Computed values

r2SCAN+rVV10 predicts that the reaction Hf(OtBu)4 → C16H35HfO4* + H* (by C-H scission; Hf(OtBu)4 = tetrakis(tert-butoxo)hafnium) on bare NiAl(110) surface (0.92 nm² of surface per supercell) (remark: crowded by its periodic images) has a Bader charge of the reacting C atom at the transition state of -0.19 e and a Bader charge of the reacting H atom at the transition state of -0.19 e.
r2SCAN+rVV10 gives the reaction [C4H6O2]H* + RuO4 → [C4H6O2]ORuO2(OH)* at a full inhibitor layer of butanoic acid (bound by nPrCOOH → C4H7O2* + ½ H2; 6.3 per nm²) on clean Ru(0001) (1.57 nm² of surface per supercell) (remark: an unconfirmed saddle) a Bader charge of the reacting C atom at the transition state of -0.07 e and a Bader charge of the reacting H atom at the transition state of 0.47 e.
r2SCAN+rVV10 gives the reaction C-H* + RuO4 → C-(RuO4·H)* on α-cristobalite SiO2(101) with 4.9 OCH3 per nm² (1.63 nm² cell) a Bader charge of the reacting C atom at the transition state of 0.56 e and a Bader charge of the reacting H atom at the transition state of 0.38 e.
r2SCAN+rVV10 predicts that the reaction Hf(MeCp)2Me2 → C14H19Hf* + H* (by C-H scission; Hf(MeCp)2Me2 = dimethylbis(methylcyclopentadienyl)hafnium) on clean Co(0001) (1.47 nm² of surface per supercell) has a Bader charge of the reacting C atom at the transition state of -0.33 e and a Bader charge of the reacting H atom at the transition state of -0.07 e.
r2SCAN+rVV10 gives the reaction Hf(NMe2)4 → C8H23HfN4* + H* (by C-H scission; Hf(NMe2)4 = tetrakis(dimethylamido)hafnium) at a full inhibitor layer of acetic acid (bound by AcOH → C2H3O2* + ½ H2; 7.2 per nm²) on bare Pt(111) (1.67 nm² cell) (remark: an inhibitor lifts off the surface, over an unknown barrier; an unconfirmed saddle; includes a rearrangement of the surface; the inhibitors move aside, over an unknown barrier) a Bader charge of the reacting C atom at the transition state of 0.47 e and a Bader charge of the reacting H atom at the transition state of 0.03 e.
r2SCAN+rVV10 predicts that the reaction Ru(tmm)(CO)3 → C7H5O3Ru* + H* (by C-H scission; Ru(tmm)(CO)3 = tricarbonyl(trimethylenemethane)ruthenium) on clean Cu(100) (1.01 nm² of surface per supercell) has a Bader charge of the reacting C atom at the transition state of -0.38 e and a Bader charge of the reacting H atom at the transition state of -0.15 e.
r2SCAN+rVV10 gives the reaction AlHMe2 → C2H6Al* + H* (by C-H scission, on the surface's metal atoms; AlHMe2 = hydridodimethylaluminium) at a full inhibitor layer of aniline (bound by aniline → C6H6N* + ½ H2; 4.5 per nm²) on bare TiN(100) (1.78 nm² cell) (remark: an unconfirmed saddle) a Bader charge of the reacting C atom at the transition state of -1.11 e and a Bader charge of the reacting H atom at the transition state of -0.22 e.
r2SCAN+rVV10 gives the reaction HfCp(OMe)3 → C8H13HfO3* + H* (by C-H scission; HfCp(OMe)3 = (cyclopentadienyl)trimethoxohafnium) at a full inhibitor layer of aniline (bound by aniline → C6H6N* + ½ H2; 2.7 per nm²) on clean W(110) (1.48 nm² of surface per supercell) a Bader charge of the reacting C atom at the transition state of 0.39 e and a Bader charge of the reacting H atom at the transition state of -0.18 e.
r2SCAN+rVV10 predicts that the reaction Mo(cht)(CO)3 → Mo(cht)(CO)2* + CO* (Mo(cht)(CO)3 = tricarbonyl(cycloheptatriene)molybdenum) at a full inhibitor layer of aniline (bound by aniline → C6H6N* + ½ H2; 2.6 per nm²) on clean Mo(110) (1.54 nm² of surface per supercell) has a Bader charge of the reacting C atom at the transition state of 0.31 e.
r2SCAN+rVV10 predicts that the reaction Mo(CO)6 → MoC6O6* (in which its C bonds to the surface's O) on aminated (001) facet of monoclinic HfO2 with bridge sites occupied by NH2 at 3.8 groups/nm² and OH at 3.8 groups/nm² (1.06 nm² of surface per supercell) (remark: the slab has a lower form) has a Bader charge of the reacting C atom at the transition state of 0.99 e.